Simulation summary

r2SCAN gives the (131) surface plane of monoclinic TaMg₂N₃ (C2/m, no. 12) (top layer TaMg2N3, then TaMg2N3, from the bulk band edges) an electron affinity of 2.96 eV.
r2SCAN gives the (110) surface of SrCu2O3 (Cmmm) (ending in half a plane of O over Cu, O and Sr, from the bulk band edges) an electron affinity of 4.52 eV.
r2SCAN gives the (010) surface plane of triclinic Zr₂CuNaF₁₁ (P-1, no. 2) (top layer F, then F and Zr, from the bulk band edges) an electron affinity of 6.14 eV.
r2SCAN+rVV10 gives the (11-1) surface of VSe4 (C2/c) (ending in 2 Se over Se, from the bulk band edges) an electron affinity of 4.29 eV.
r2SCAN+rVV10 predicts that the (210) surface of InGa3As4 (P-43m) (ending in In (out of InGa) over As, half a plane of Ga and As, from the bulk band edges) has an electron affinity of 3.98 eV.
HSE06 gives the (001) surface plane of TiO₂-B (top layer O, then O and Ti₂O, from the bulk band edges) an electron affinity of 3.82 eV. Experimentally, TiO2 (phase not stated) has an electron affinity of 4.1 eV.
r2SCAN predicts that the (10-17) surface plane of rhombohedral Ta₂Li₁₆ON₈ (R-3, no. 148) (top layer N (out of LiTaN₂), then Li, a half layer of Li, a half layer of Li, N, LiTaN (out of LiTaN₂) and 2 Li, from the bulk band edges) has an electron affinity of 0.50 eV.
HSE06 predicts that the (11-20) surface plane of hexagonal HfBaSi₃O₉ (P-6c2, no. 188) (top layer a half layer of Si₂O₄, then O, from the bulk band edges) has an electron affinity of 2.20 eV.
HSE06 gives the (001) surface plane of monoclinic PbCs₄O₃ (P2₁, no. 4) (top layer O, then Cs, from the bulk band edges) an electron affinity of -0.04 eV.
HSE06 gives the (001) surface of Ga2SiTe (I-42d) (ending in half a plane of Ga over SiTe, from the bulk band edges) an electron affinity of 3.45 eV.
HSE06 gives the (11-20) surface plane of trigonal Al₂MgO₄ (P3m1, no. 156) (top layer a half layer of AlO₂, then MgAlO₂, from the bulk band edges) an electron affinity of 1.46 eV.
HSE06 gives the (01-12) surface plane of rhombohedral RuCaBa₃O₆ (R-3c, no. 167) (top layer O, then BaCa, from the bulk band edges) an electron affinity of 1.75 eV.
HSE06 gives the (102) surface of Ag2CdSnSe4 (I-42m) (ending in Ag2CdSnSe4 over Ag2CdSnSe4, from the bulk band edges) an electron affinity of 5.24 eV.
r2SCAN+U predicts that the (0001) surface plane of ilmenite-type MnZnO₃ (top layer Zn, then 3 O, from the bulk band edges) has an electron affinity of 4.35 eV.
r2SCAN gives the (01-12) surface of InF3 (R-3c) (ending in half a plane of F over F and In, from the bulk band edges) an electron affinity of 6.31 eV.
HSE06 gives the (112) surface plane of tetragonal Sc₂Ba₃O₅S (P4/mmm, no. 123) (top layer Sc, then Ba, from the bulk band edges) an electron affinity of -0.57 eV.
HSE06 gives the (010) surface plane of orthorhombic BiCa₄NTe (Cmcm, no. 63) (top layer 2 Ca, then BiTe, from the bulk band edges) an electron affinity of 2.56 eV.
HSE06 predicts that the (11-1) surface plane of monoclinic BiLuO₃ (C2/c, no. 15) (top layer O, then BiO, from the bulk band edges) has an electron affinity of 3.50 eV.
r2SCAN gives the (20-1) surface plane of monoclinic In₂Sr₂O₅ (C2/m, no. 12) (top layer a half layer of O, then Sr, from the bulk band edges) an electron affinity of 1.23 eV.
r2SCAN predicts that the (110) surface plane of monoclinic CuRbCl₃ (C2/c, no. 15) (top layer RbCl, then Rb, from the bulk band edges) has an electron affinity of 4.75 eV.
HSE06 gives the (10-12) surface plane of hexagonal MoN₂ (P-6m2, no. 187) (top layer MoN, then N, from the bulk band edges) an electron affinity of 2.90 eV.
HSE06 predicts that the (10-1) surface plane of monoclinic FeCuY₂O₆ (P2₁/c, no. 14) (top layer 2 O, then O, from the bulk band edges) has an electron affinity of 4.63 eV.
r2SCAN gives the (001) surface plane of kesterite-type SnMgCu₂Se₄ (top layer Sn (out of CuSn), then 2 Se, from the bulk band edges) an electron affinity of 4.82 eV.
r2SCAN predicts that the (110) surface plane of orthorhombic Co₃Rb₂S₄ (Ibam, no. 72) (top layer a half layer of Co, then 2 S and Rb, from the bulk band edges) has an electron affinity of 3.53 eV.
r2SCAN+U gives the (010) surface of BiMnO(AsO4) (P-1) (ending in half a plane of O over half a plane of Bi, half a plane of Bi, half a plane of O and O, from the bulk band edges) an electron affinity of 1.94 eV.
HSE06 gives the (110) surface plane of tetragonal CdHgMg₂S₄ (I-42m, no. 121) (top layer Mg₂S₂, then HgCdS₂, from the bulk band edges) an electron affinity of 3.99 eV.
r2SCAN+rVV10 gives the (110) surface of Cd7ZnTe8 (F-43m) (ending in Cd3ZnTe4 over Te, from the bulk band edges) an electron affinity of 4.33 eV.
HSE06 predicts that the (010) surface plane of monoclinic WBa₂O₃F₄ (Cc, no. 9) (top layer BaO, then F, from the bulk band edges) has an electron affinity of 3.29 eV.
r2SCAN+rVV10 predicts that the (100) surface plane of monoclinic PbCs₄O₄ (P2₁/c, no. 14) (top layer CsO, then Cs, from the bulk band edges) has an electron affinity of 1.20 eV.
HSE06 gives the (11-20) surface plane of trigonal Mg₂SeS (P3m1, no. 156) (top layer Mg₂SeS, then Mg₂SeS, from the bulk band edges) an electron affinity of 3.04 eV.
r2SCAN+U gives the (0001) surface of BaFe4O7 (P63/m) (ending in Fe over 3 O, from the bulk band edges) an electron affinity of 2.72 eV.
r2SCAN+rVV10 gives the (101) surface plane of orthorhombic CdAg₂SiTe₂Se₂ (Fmm2, no. 42) (top layer 2 Te, then Se, from the bulk band edges) an electron affinity of 4.78 eV.